## silver gold telluride AgAuTe in Cmcm, -4.5% [001] uniaxial strain
PBEsol results
total energy per atom referenced to zero strain: 3.923 meV atom⁻¹
applied uniaxial stress (σ > 0 for tension): -1.169 GPa

## Cd₂SSe in P-4m2, +2% [100] uniaxial strain
PBE results
total energy per atom referenced to zero strain: 1.403 meV atom⁻¹
applied uniaxial stress (σ > 0 for tension): 0.889 GPa

## Ru-Cu-Al compound RuCuAl₄ in I422, -0.5% [110] uniaxial strain
SevenNet-l3i5 (machine-learned potential) results
total energy per atom referenced to zero strain: 0.117 meV atom⁻¹
applied uniaxial stress (σ > 0 for tension): -0.505 GPa

## anatase-type ZrO2 in I41/amd, +2% biaxial strain in the (001) plane
PBEsol results
total energy per atom referenced to zero strain: 8.732 meV atom⁻¹
average in-plane stress (tensile positive): 5.089 GPa

## platinum palladium nickel silicide PtPd₂Ni₃Si₃ in Pm, under biaxial strain of +2% in the (001) plane
MACE-MPA-0 (machine-learned potential) results
total energy per atom referenced to zero strain: 4.808 meV atom⁻¹
average in-plane stress (tensile positive): 2.731 GPa

## Sc-Nb-Mo-Fe compound ScNbMo₂Fe₂ in Imm2, under uniaxial strain of +1% in the [010] direction, other dimensions fixed
SevenNet-l3i5 (machine-learned potential) results
total energy per atom referenced to zero strain: 1.056 meV atom⁻¹
applied uniaxial stress (σ > 0 for tension): 2.174 GPa

## Ru-Ni-Al compound RuNiAl₂ in P4/mmm, -0.8% [001] uniaxial strain
PET-OMat-S (machine-learned potential) results
total energy per atom referenced to zero strain: 0.559 meV atom⁻¹
applied uniaxial stress (σ > 0 for tension): -1.833 GPa

## Ga₄NPAs₂ in I-4, under biaxial strain of +1% in the (001) plane
BLYP results
total energy per atom referenced to zero strain: 1.615 meV atom⁻¹
average in-plane stress (tensile positive): 1.175 GPa

## Co-Cu-Al compound Co₂Cu₂Al in Imm2, -1.5% [100] uniaxial strain
EAM (force field) results
remark: doubtful: it relaxed to a cell whose proportions differ from the given one's by over 8%
total energy per atom referenced to zero strain: 0.935 meV atom⁻¹
applied uniaxial stress (σ > 0 for tension): -1.685 GPa

## scandium indium gallium oxide ScIn₂GaO₆ in R3, +2% (0001) biaxial strain, out-of-plane dimension fixed
MACE-MPA-0 (machine-learned potential) results
total energy per atom referenced to zero strain: 11.87 meV atom⁻¹
average in-plane stress (tensile positive): 7.548 GPa

## lithium aluminum tin oxide LiAlSn₂O₆ in R3, under biaxial strain of -1.2% in the (0001) plane
SevenNet-l3i5 (machine-learned potential) results
total energy per atom referenced to zero strain: 3.297 meV atom⁻¹
average in-plane stress (tensile positive): -4.079 GPa

## Ge₇Si in P3m1, +1% (0001) biaxial strain, out-of-plane dimension fixed
GFN1-xTB (tight binding) results
total energy per atom referenced to zero strain: 2.433 meV atom⁻¹
average in-plane stress (tensile positive): 1.572 GPa

## neodymium iron silicide NdFeSi in P4/nmm, -4.5% (001) biaxial strain, out-of-plane dimension fixed
MACE-MPA-0 (machine-learned potential) results
total energy per atom referenced to zero strain: 54.21 meV atom⁻¹
average in-plane stress (tensile positive): -10.96 GPa

## AuTeI in P21/c, +1.5% biaxial strain in the (010) plane
revPBE+D3(BJ) results
remark: doubtful: it includes the strain energy of another functional's geometry
total energy per atom referenced to zero strain: 3.267 meV atom⁻¹

## strontium hafnium zirconium oxide Sr₂HfZrO₆ in I4/m, under biaxial strain of -1% in the (001) plane
PBE results
total energy per atom referenced to zero strain: 2.751 meV atom⁻¹
average in-plane stress (tensile positive): -2.920 GPa

## Ge₅Si₃ in Cm, under biaxial strain of -1.5% in the (001) plane
PET-OMAD-S (machine-learned potential) results
total energy per atom referenced to zero strain: 4.757 meV atom⁻¹
average in-plane stress (tensile positive): -2.384 GPa